| crystal | case | functional | remark | quadrupole coupling C_Q of ⁷¹Ga [MHz] |
|---|---|---|---|---|
| amorphous oxide of Ga and Zn in the atomic ratio 5:1 | Ga atom (bonded to 4 O; 2.66 Å from the defect) (the higher in coupling of 2 such) at an O vacancy with two H 2.7 and 4.2 Å away (charge +2; as one H on metal and a hydroxyl; the missing O was bonded to 3 Ga; the metals nearest to the vacant site are Ga at 2.0 Å, Ga at 2.1 Å, Ga at 2.4 Å, Ga at 2.8 Å and Ga at 3.4 Å) | HSE06 on r2SCAN geometries | such values missed their lab check; a learned potential made the glass | 35.4 |